Calculated properties

Calculations on the reaction [C6H5N]H* + Y(MeCp)3 → [C6H5N]Y(MeCp)2* + MeCpH (Y(MeCp)3 = tris(methylcyclopentadienyl)yttrium) at a full inhibitor layer of aniline (bound by aniline + OH* → C6H6N* + H2O; 4.2 per nm²) on amorphous HfO₂ with 6.7×10¹⁴ OH/cm² (1.19 nm² supercell, gas pressure 10 Pa) with transition-state theory on ωB97M-V//r²SCAN+rVV10 (remark: not checked against measurements; from a constrained structure, not a true saddle; one patch of a glass that a learned potential made; the final products' energy is unknown; with estimated vibrations) yield a base-10 logarithm of the per-site net rate in s⁻¹ at 150 °C, assuming no competing reactions of -35.4, a base-10 logarithm of the per-site net rate in s⁻¹ at 250 °C, assuming no competing reactions of -29.2 and a base-10 logarithm of the per-site net rate in s⁻¹ at 350 °C, assuming no competing reactions of -25.0.
Calculations on the reaction Ru(dmbd)(CO)3 → RuC9H10O3* (in which the surface's O-H bond parts; Ru(dmbd)(CO)3 = tricarbonyl(2,3-dimethylbutadiene)ruthenium) on hydroxylated wurtzite ZnO(0001), with 5.6 bridging OH per nm² (1.08 nm² cell, gas at 10 Pa) with transition-state theory on r²SCAN+rVV10 (remark: this method missed its lab check on sticking probabilities; a lower, reacted state exists; the polar slab has an unscreened field; the product can fall back, so it assumes a further step that takes 1 s) yield a base-10 logarithm of the per-site net rate in s⁻¹ at 150 °C, assuming no competing reactions of -1.3, a base-10 logarithm of the per-site net rate in s⁻¹ at 250 °C, assuming no competing reactions of -4.3, a base-10 logarithm of the per-site net rate in s⁻¹ at 350 °C, assuming no competing reactions of -6.3 and a base-10 logarithm of the per-site net rate in s⁻¹ at 450 °C, assuming no competing reactions of -7.8.